First-principles data

TiSi2 (Fddd), Mn migration by the vacancy mechanism, C54, on Ti's site, paired with a vacancy of Ti; r²SCAN; migration energy barrier along the [0 1 1] direction 4.08 eV; highest saddle-point energy for solute jumps 2.69 eV; upper bound on the 3D migration barrier 4.20 eV
cotunnite (PbCl₂), vacancy-mediated chlorine self-diffusion, ion charge: -1, path: the easiest; r2SCAN+rVV10 on a learned potential's paths; barrier height for migration 0.25 eV